First-principles data

At the r2SCAN level, the recoil ejection of SiF from the surface of (110) face of silicon with F at a coverage of 0.8 nm⁻² substituting for H in an original termination of one H per outermost atom (outward momentum normal to the surface imparted to the entire SiF moiety, attached via 3 Si–Si bonds with its Si lying 1.31 Å beneath the topmost atom, 1.25 nm² simulation cell, 0 K) (remark: Bader's method divides the host's own bonds unreliably) shows a net Bader charge of the kicked silicon atom prior to recoil of 0.87 e and a mean Bader charge on the bonded Si neighbors before the kick of 0.33 e.